First-principles data

Crystal & Space group & Case & Theory & Remark & Result \\
\hline
Mo5O12 & P213 & - & r2SCAN+U, with faces that a learned potential relaxed and DFT didn't & - & E_form of a 5 nm particle from MLFF-relaxed slabs not re-relaxed in DFT -1.852 eV/atom \\
Nb3Ir4Al2Sb3 & P-43m & - & r2SCAN+rVV10 & - & bulk elastic modulus 187 GPa \\
ordered Ba0.5Ca0.5H2 & P4/nmm & start: r²SCAN & GW (G₀W₀@r2SCAN) & - & calculated E_g 3.64 eV \\
Hf7WC8 & Fm-3m & (100) surface, slab: large & RPBE & - & RPBE adsorption energy of H -0.26 eV \\
Fe5As4 & I4/m & transition: Curie & r2SCAN linear response & - & mean-field T_C from linear-response exchange parameters 1438 K; Weiss temperature from linear-response exchange parameters 1365 K; width of the magnon spectrum calculated by linear response 711 meV; spin-wave stiffness D from linear response 317 meV Å² \\
ordered Mg0.5Cd0.5SiAs2 & I-4 & - & G0W0 with spin-orbit coupling & - & calculated E_g 2.02 eV \\
InSb2Se3S3 & Cm & - & r2SCAN+rVV10 & - & modulus of elasticity in shear 15 GPa; elastic modulus (E) 40 GPa \\
Gd4NiGe3O13 & P63 & - & a learned potential, on slabs that it relaxed and DFT didn't & - & average surface energy of the equilibrium crystal shape from slabs relaxed with a machine-learned potential rather than DFT 1.43 J m-2; fractional contribution of the dominant facet family to the Wulff surface area, using MLFF-relaxed rather than DFT-relaxed slabs 39 %; equilibrium morphology flatness from MLFF-optimised slabs without DFT re-optimisation 1.21; Wulff shape elongation (MLIP-relaxed slabs, no DFT relaxation) 1; equilibrium morphology sphericity (slabs optimised by ML potential, not by DFT) 0.94 \\
Re5B2P & I4/mcm & - & r²SCAN & - & magnetization M 0.00 Bohr magnetons per atom \\
CaSnN2 & I-42d & - & r2SCAN+rVV10 & - & crystallographic density D_x 4.99 g/cm^3; energy above the convex hull of competing phases 74 meV atom⁻¹; cohesive energy of the solid 4.43 eV/atom \\
Cs2Rh2Cu4P5 & I4/mmm & - & GGA-PBEsol & - & magnetization M 0.00 Bohr magnetons per atom \\
(010)-oriented CaEu2Ag2 surface & Cmmm & - & RPBE & - & adsorption energy of intact N2 (RPBE) -2.03 eV \\
CsScTe4 & P4/nbm & - & r2SCAN+rVV10 & - & V/N 34.8 Å³/atom \\
Y3CoSi5 & P-62m & - & r2SCAN+rVV10 & - & ΔH_f -0.58 eV/atom \\
Y2TeSe2 & R-3m & - & r²SCAN & - & crystallographic density D_x 4.83 g/cm^3; cohesive energy of the solid 5.07 eV/atom \\
ZrTc & Pm-3m & (221) surface & r²SCAN & - & surface energy σ 2.55 J m-2 \\
Sr6Ge2OS & P21/c & - & HSEsol & - & V/N 28.7 Å³/atom \\
Y4Se5 & I4/m & - & r²SCAN & - & ΔH_f -2.15 eV/atom \\
K2Li3MnO4 & I41/acd & neutral vacant O site & r2SCAN+U & - & M_tot(with vacancy) − M_tot(pristine) 0.00 μB \\
La4O5Te & I-4m2 & - & r²SCAN & - & bulk elastic modulus 83 GPa \\
Ge2SiO6 & Pnma & - & r2SCAN+rVV10 & - & ΔH_f -2.15 eV/atom \\
Cu8Sn & I4/mmm & slab: large & r²SCAN & +1.03 eV on another face & E_ads(H) − E_ads(S) (r2SCAN) 1.82 eV \\
LuNpS2 & R-3m & - & r²SCAN & - & max. atomic moment 3.83 μB; saturation magnetic polarisation J_s 0.63 T; Fermi-level spin polarization magnitude 30 %; energy of the lowest non-ferromagnetic order relative to the ferromagnetic state 13 meV per magnetic atom \\
Mg3NiO4 & Cmcm & - & r2SCAN+U & - & magnetization M 0.00 Bohr magnetons per atom \\